Ti₂Ba₃O₆ (space group I4/mmm, #139)
functional: DFT (r2SCAN)
mean atomic volume: 15.7 Å^3/atom

Nb3Ni4Sb4 (space group P-43m)
functional: DFT (PBE)
mean atomic volume: 19.3 Å^3/atom

Cu₃KO₄ (space group P4/mmm, #123)
functional: DFT (r2SCAN)
mean atomic volume: 14.4 Å^3/atom

Pd₂Y₃ (space group R-3, #148)
functional: DFT (r2SCAN)
mean atomic volume: 24.5 Å^3/atom

NiAg₂Br₆ (space group R-3, #148), ISPIN = 1
functional: r²SCAN+rVV10
mean atomic volume: 24.6 Å^3/atom

Fe₂Ag₇O₂Cl₉ (space group Immm, #71)
functional: r²SCAN+U+rVV10
mean atomic volume: 19.4 Å^3/atom

OsScSr₂O₆ (space group C2/m, #12)
functional: DFT (r2SCAN)
mean atomic volume: 12.8 Å^3/atom

Sr3Ir4Zn8 (space group I4/mmm)
functional: r²SCAN+rVV10
mean atomic volume: 19.3 Å^3/atom

In₃Cs₂Br₉ (space group R3m, #160)
functional: r²SCAN+rVV10
mean atomic volume: 33.9 Å^3/atom

LaRa₂SbO₆ (space group Fm-3m, #225)
functional: DFT (r2SCAN)
mean atomic volume: 16.7 Å^3/atom

NiTa₃Se (space group P4/nmm, #129)
functional: r²SCAN+rVV10
mean atomic volume: 17.1 Å^3/atom

ZnPdAs (space group P-62m, #189)
functional: DFT (r2SCAN)
mean atomic volume: 16.6 Å^3/atom